Simulation summary

RbSmO2 (space group R-3m), +1.5% uniaxial strain along [0001], other dimensions held / DFT (PBEsol) / average distance from each atom to its closest neighbor 2.502 Å / minimum distance from Sm to its nearest neighbors 2.356 Å / longest Sm–neighbour distance in the first coordination sphere 2.356 Å
Ta3B4 (space group Immm), +1.5% uniaxial strain along [001], other dimensions held / r2SCAN meta-GGA / average distance from each atom to its closest neighbor 2.080 Å / minimum distance from B to its nearest neighbors 1.830 Å / longest B–neighbour distance in the first coordination sphere 1.846 Å
Zn3STe2 (space group C222), -2.25% biaxial strain in the (001) plane, other dimensions held / HSE06 hybrid DFT / average distance from each atom to its closest neighbor 2.519 Å / minimum distance from S to its nearest neighbors 2.425 Å / longest S–neighbour distance in the first coordination sphere 2.425 Å
HgCuO (space group P21/m), on the lattice of InCuO / r2SCAN meta-GGA / average distance from each atom to its closest neighbor 2.051 Å / mean radius of the first coordination shell around the mercury site 2.738 Å